Computed values

Pt3Hg2Se2 in I2_13 by r2SCAN meta-GGA → average volume per atom 21 Å³/atom
Tl2PoTe3 in P-3m1 by r²SCAN+rVV10 → average volume per atom 34 Å³/atom
Bi3S5 in C2/m by r²SCAN+rVV10 → average volume per atom 24 Å³/atom
Hf2SnO5 in P21/c by r²SCAN+rVV10 → average volume per atom 14 Å³/atom
NiBe3O in P-4m2 by r2SCAN meta-GGA → average volume per atom 8 Å³/atom
NaV4O8 in I-4 by r²SCAN+U → average volume per atom 11 Å³/atom
EuYBiAuO6 in P-1 by r2SCAN meta-GGA → average volume per atom 14 Å³/atom
Mo7C2 in P2_1/c by r2SCAN meta-GGA → average volume per atom 14 Å³/atom
Li2CoN in Immm by r2SCAN meta-GGA → average volume per atom 12 Å³/atom
Zn3O2Se in P2_1 by r²SCAN+rVV10 → average volume per atom 15 Å³/atom
YBiCo2Se5 in P2_1/m by r²SCAN+rVV10 → average volume per atom 25 Å³/atom
LaCu3Sb2 in P2_1/m by r²SCAN+rVV10 → average volume per atom 20 Å³/atom